First-principles data

With rev-vdW-DF2, we obtain for Al(CH3)2 on the CH3-modified CuAl2(001) slab (θ phase, aluminum termination, initial CH3 surface density 6.8 per nm²) (surface cell area 1.46 nm²) (remark: the surface itself rearranges; the layer rearranges into a higher form than its reference, and a lower one may exist) a nearest-neighbour distance from adsorbate Al to surface Al of 2.65 Å, a d_max(Al-C) within the adsorbate of 1.99 Å and a d_max(C-H) within the adsorbate of 1.11 Å. Calculations on the gas-phase dissociation Mo(NtBu)(OH) → Mo(OH) + NtBu with ωB97M-V//ωB97X-D3(BJ) (remark: not checked against measurements) yield a bond dissociation energy D_0 of 4.74 eV. Calculations on the etch step (*Ge)GeCl3 + Cl(g) → *Ge• + GeCl4(g) (Cl• breaking the last Ge-Ge back bond; once the site has reacted with 2 Cl2) on Si0.5Ge0.5(100)-2×1 capped with one Cl per dimer atom (site with one Ge initially bonded to three Cl (2.17, 2.17, 2.18 Å) and one Ge (2.57 Å), cell area 1.22 nm²) with r2SCAN+rVV10 (remark: this method missed its lab check on barriers; a lower path may exist; includes the strain of a crowded layer; one random arrangement of the alloy; semilocal DFT tends to lower or remove radicals' barriers; without the halogen atom's spin-orbit coupling) yield a TS energy relative to separated reactants of 0.03 eV. With transition-state theory on HSE06-D3(BJ)//r2SCAN+rVV10, we obtain for the reaction Ru(EtCp)2 → C14H17Ru* + H* (by C-H scission, and then H2O leaves to the gas, taking the surface's OH with it; Ru(EtCp)2 = bis(ethylcyclopentadienyl)ruthenium) on wz-CoO(0001) with 5.7 bridging OH nm⁻², as a model of the native oxide on cobalt (surface cell area 1.40 nm², p = 10 Pa) (remark: r2SCAN+rVV10 missed its lab check on sticking probabilities; an approximate top, which may be no true saddle; an upper limit; other bonds change too) a log10 of the site-normalised net rate (s⁻¹) at 150 °C, parallel reactions not considered of -5.3, a log10 of the site-normalised net rate (s⁻¹) at 250 °C, parallel reactions not considered of -3.8, a log10 of the site-normalised net rate (s⁻¹) at 350 °C, parallel reactions not considered of -2.7 and a log10 of the site-normalised net rate (s⁻¹) at 450 °C, parallel reactions not considered of -1.9.